| formula | space group | case | measured | theory | remark | calculated E_g (direct) [eV] |
|---|---|---|---|---|---|---|
| ThPo2Br2 | #12 | (001)-oriented surface, 13.5 Å film | - | HSEsol | doubtful: the gap is so narrow that the bands may be crossed or inverted | 0.303 |
| Mg2STe | #122 | (110)-oriented surface, 10.7 Å film | - | HISS | - | 3.768 |
| NaAg2TlSe2 | #164 | - | - | SCAN | doubtful: the gap is so narrow that the bands may be crossed or inverted | 0.118 |
| In2Ga2Se3Te | #6 | sheet, 2 layers | - | r2SCAN+D3(BJ)-ATM | - | 1.146 |
| NaPSe3 | #12 | (010)-oriented surface, 7.7 Å film | - | DFT-PBEsol | - | 1.307 |
| Sn3GeS4Se4 | #6 | sheet, 1 layer | - | HSEsol | - | 1.255 |
| CaTlBr3 | #11 | sheet, 2 layers | - | DFT-HSE06 | - | 4.714 |
| SnSe2 (tin(IV) selenide) | #166 | sheet, 3 layers | bulk SnSe2 (CdI2 type (C6), P-3m1): smallest direct gap = 1.62 eV (direct transition, optical absorption) | r2SCAN+D3(BJ) | - | 1.067 |